According to r2SCAN meta-GGA, the 10 O atoms (those within 4 Å of the defect) at an O vacancy (charge +2; the missing O was bonded to 2 In, 1 Ga and 1 Zn; nearest metals Ga at 2.1 Å, Zn at 2.4 Å, In at 2.4 Å, In at 2.7 Å and Ga at 3.0 Å) in amorphous In-Ga-Zn oxide (In:Ga:Zn = 2:1:2) (remark: not checked against measurements; a learned potential made the glass; includes a lasting rearrangement of the glass; without the cell's charged background, about 0.2 eV higher per unit of positive charge) has an average initial-state O 1s BE shift vs. the same atoms in the defect-free cell of 0.24 eV.
According to r2SCAN meta-GGA, the 14 non-hydroxyl O atoms (those within 4 Å of the defect) at interstitial H (charge +1; as a hydroxyl; nearest metals Ga at 2.4 Å, Zn at 2.5 Å, Zn at 2.5 Å, Ga at 2.6 Å and Ga at 2.8 Å) in amorphous gallium zinc oxide with an atomic Ga:Zn ratio of 5:1 (remark: not checked against measurements; a learned potential made the glass; without the cell's charged background, about 0.2 eV higher per unit of positive charge) has an average initial-state O 1s BE shift vs. the same atoms in the defect-free cell of 0.16 eV.